First-principles data

Calculations on the (0001) face of hexagonal Bi2CsHf3Sb3 (space group #194) with r²SCAN+rVV10 yield an E_vac − EF of 3.1 eV.